DFT results

With GGA-PBEsol, we obtain for trigonal MgZn5O6 (P3m1) ((0001) plane strained biaxially by +2%, remaining dimensions unchanged) a mean nearest-neighbour (NN) spacing of 2.001 Å, a minimum distance from O to its nearest neighbors of 1.992 Å and a distance from O to its farthest first-shell neighbor of 2.010 Å. Calculations on a sheet of Mo2Te3S (biaxial strain ε_∥ = +2.4%) with r²SCAN yield a mean nearest-neighbour (NN) spacing of 2.583 Å, a vertical height h between the lowest and highest atoms of 3.672 Å, a minimum distance from S to its nearest neighbors of 2.420 Å and a distance from S to its farthest first-shell neighbor of 2.455 Å. With rev-vdW-DF2, we obtain for hexagonal FeVN2Cl2 (P-6m2) (under uniaxial strain of +2% in the [1-100] direction, other dimensions fixed) a mean nearest-neighbour (NN) spacing of 2.045 Å, a minimum distance from Fe to its nearest neighbors of 2.421 Å and a distance from Fe to its farthest first-shell neighbor of 2.430 Å. With GGA-PBE, we obtain for alpha-MoSi2 (I4/mmm) (+2% biaxial strain in the (110) plane, other dimensions held) a mean nearest-neighbour (NN) spacing of 2.628 Å, a minimum distance from Si to its nearest neighbors of 2.628 Å and a distance from Si to its farthest first-shell neighbor of 2.698 Å. With GGA-PBEsol, we obtain for trigonal Mg3Cd5O8 (P3m1) (fixed Mg3Zn5O8 cell) a mean nearest-neighbour (NN) spacing of 1.935 Å and an average distance from the Cd site to its 4 nearest neighbors of 2.045 Å. With GGA-PBEsol, we obtain for cubic cesium lead bromide (sheared by +4.5% between the [110] and [001] axes) a mean nearest-neighbour (NN) spacing of 3.172 Å, a minimum distance from Cs to its nearest neighbors of 4.093 Å and a distance from Cs to its farthest first-shell neighbor of 4.225 Å. With r²SCAN, we obtain for a sheet of carbon (C) (biaxial strain ε_∥ = +2%) a mean nearest-neighbour (NN) spacing of 1.447 Å, a vertical height h between the lowest and highest atoms of 0.000 Å, a minimum distance from C to its nearest neighbors of 1.447 Å and a distance from C to its farthest first-shell neighbor of 1.447 Å. With GGA-PBEsol, we obtain for monoclinic CdMg2ZnO4 (Pm) (sheared by +1.12% between the [010] and [001] axes) a mean nearest-neighbour (NN) spacing of 1.989 Å, a minimum distance from O to its nearest neighbors of 1.929 Å and a distance from O to its farthest first-shell neighbor of 2.213 Å. Calculations on orthorhombic Ge3HfO8 (Immm) (under uniaxial strain of +1.5% in the [010] direction, other dimensions fixed) with GGA-PBEsol yield a mean nearest-neighbour (NN) spacing of 1.916 Å, a minimum distance from O to its nearest neighbors of 1.895 Å and a distance from O to its farthest first-shell neighbor of 2.046 Å. With rev-vdW-DF2, we obtain for β-tin monoselenide (under uniaxial strain of -3% in the [100] direction, other dimensions fixed) a mean nearest-neighbour (NN) spacing of 2.753 Å, a minimum distance from Se to its nearest neighbors of 2.753 Å and a distance from Se to its farthest first-shell neighbor of 2.983 Å. With GGA-PBEsol, we obtain for IrMn (P4/mmm) (+2.4% biaxial strain in the (001) plane, other dimensions held) a mean nearest-neighbour (NN) spacing of 2.629 Å, a minimum distance from Ir to its nearest neighbors of 2.629 Å and a distance from Ir to its farthest first-shell neighbor of 2.728 Å. Calculations on tetragonal Sr2TiNbO6 (P4/mmm) (sheared by +2.25% between the [110] and [001] axes) with GGA-PBEsol yield a mean nearest-neighbour (NN) spacing of 2.133 Å, a minimum distance from Sr to its nearest neighbors of 2.770 Å and a distance from Sr to its farthest first-shell neighbor of 2.833 Å. Calculations on monoclinic Mg2CdZn3O6 (Cm) (under uniaxial strain of -2.25% in the [001] direction, other dimensions fixed) with r²SCAN yield a mean nearest-neighbour (NN) spacing of 1.969 Å, a minimum distance from Cd to its nearest neighbors of 2.144 Å and a distance from Cd to its farthest first-shell neighbor of 2.162 Å. With PBE+D3(BJ), we obtain for orthorhombic Sr2ZrGeO6 (Pmm2) (remark: doubtful) a mean nearest-neighbour (NN) spacing of 2.099 Å and a cell length c of 4.042 Å. With PBE+D3(BJ), we obtain for a sheet of InScS3 a mean nearest-neighbour (NN) spacing of 2.510 Å, a vertical height h between the lowest and highest atoms of 6.329 Å, an a of 3.515 Å, a lattice parameter b of 13.80 Å and an average distance from the In site to its 3 nearest neighbors of 2.611 Å. Calculations on hexagonal Ag4CuAl5 (P-6m2) (sheared by +1.12% between the [11-20] and [0001] axes) with GGA-PBEsol yield a mean nearest-neighbour (NN) spacing of 2.691 Å, a minimum distance from Ag to its nearest neighbors of 2.753 Å and a distance from Ag to its farthest first-shell neighbor of 2.898 Å. Calculations on Y2O3 (P6/mmm) (on the lattice of La2O3) with GGA-PBE yield a mean nearest-neighbour (NN) spacing of 2.465 Å and an average distance from the Y site to its 6 nearest neighbors of 2.465 Å. With GGA-PBEsol, we obtain for tetragonal CdZnTiSe4 (I-4) ((001) plane strained biaxially by +3%, remaining dimensions unchanged) a mean nearest-neighbour (NN) spacing of 2.456 Å, a minimum distance from Se to its nearest neighbors of 2.410 Å and a distance from Se to its farthest first-shell neighbor of 2.652 Å. With GGA-PBEsol, we obtain for MgAg3 (Pm-3m) (on the lattice of MgPd3) a mean nearest-neighbour (NN) spacing of 2.762 Å and an average distance from the Ag site to its 12 nearest neighbors of 2.762 Å. With rev-vdW-DF2, we obtain for MoCrTe4 (P-6m2) (+0.75% shear strain between [11-20] and [1-100]) a mean nearest-neighbour (NN) spacing of 2.708 Å, a minimum distance from Cr to its nearest neighbors of 2.678 Å and a distance from Cr to its farthest first-shell neighbor of 2.682 Å. Calculations on monoclinic Ti2GaSeS2 (C2) (under uniaxial strain of +2.4% in the [010] direction, other dimensions fixed) with GGA-PBEsol yield a mean nearest-neighbour (NN) spacing of 2.476 Å, a minimum distance from Ga to its nearest neighbors of 2.472 Å and a distance from Ga to its farthest first-shell neighbor of 2.697 Å. Calculations on a sheet of titanium diselenide (TiSe2) (biaxial strain ε_∥ = +0.5%) with GGA-PBE yield a mean nearest-neighbour (NN) spacing of 2.568 Å, a vertical height h between the lowest and highest atoms of 3.086 Å, a minimum distance from Ti to its nearest neighbors of 2.568 Å and a distance from Ti to its farthest first-shell neighbor of 2.568 Å. Calculations on orthorhombic PTO (PbTiO3) (Amm2) (fixed PbZrO3 cell) with r²SCAN yield a mean nearest-neighbour (NN) spacing of 1.973 Å and an average distance from the Ti site to its 6 nearest neighbors of 2.119 Å. With GGA-PBEsol, we obtain for defect chalcopyrite zinc gallium selenide ((001) plane strained biaxially by +2%, remaining dimensions unchanged) a mean nearest-neighbour (NN) spacing of 2.441 Å, a minimum distance from Se to its nearest neighbors of 2.434 Å and a distance from Se to its farthest first-shell neighbor of 2.477 Å. Calculations on monoclinic scandium tantalate (ScTaO4) (P2/c) (fixed YTaO4 cell) with GGA-PBE yield a mean nearest-neighbour (NN) spacing of 2.003 Å and an average distance from the Sc site to its 8 nearest neighbors of 2.447 Å. Calculations on monoclinic Na2CdSnSe4 (C2/m) ((010) plane strained biaxially by -2.25%, remaining dimensions unchanged) with GGA-PBEsol yield a mean nearest-neighbour (NN) spacing of 2.745 Å, a minimum distance from Se to its nearest neighbors of 2.642 Å and a distance from Se to its farthest first-shell neighbor of 2.984 Å. Calculations on orthorhombic VNbO4 (Cmmm) ((100) plane strained biaxially by +2%, remaining dimensions unchanged) with GGA-PBE yield a mean nearest-neighbour (NN) spacing of 2.016 Å, a minimum distance from V to its nearest neighbors of 2.009 Å and a distance from V to its farthest first-shell neighbor of 2.100 Å. Calculations on orthorhombic HfNb3O8 (Cmmm) (under uniaxial strain of +1.6% in the [100] direction, other dimensions fixed) with GGA-PBEsol yield a mean nearest-neighbour (NN) spacing of 2.044 Å, a minimum distance from Nb to its nearest neighbors of 2.024 Å and a distance from Nb to its farthest first-shell neighbor of 2.064 Å. With GGA-PBE, we obtain for RbTl2Bi (Fm-3m) (on the lattice of KTl2Bi) a mean nearest-neighbour (NN) spacing of 3.530 Å and an average distance from the Rb site to its 8 nearest neighbors of 3.530 Å. Calculations on trigonal CrMoN2 (P3m1) ((0001) plane strained biaxially by -1.5%, remaining dimensions unchanged) with GGA-PBEsol yield a mean nearest-neighbour (NN) spacing of 2.048 Å, a minimum distance from Mo to its nearest neighbors of 2.095 Å and a distance from Mo to its farthest first-shell neighbor of 2.168 Å. With GGA-PBE, we obtain for rhombohedral Cs4BiNbBr12 (R-3m) (fixed Cs4BiNbI12 cell) a mean nearest-neighbour (NN) spacing of 2.942 Å and an avg. 1NN shell distance (Br site) of 2.726 Å. With GGA-PBE, we obtain for hexagonal gallium selenide (GaSe) (P63/mmc) ((11-20) plane strained biaxially by +3%, remaining dimensions unchanged) a mean nearest-neighbour (NN) spacing of 2.835 Å, a minimum distance from Ga to its nearest neighbors of 2.835 Å and a distance from Ga to its farthest first-shell neighbor of 2.864 Å.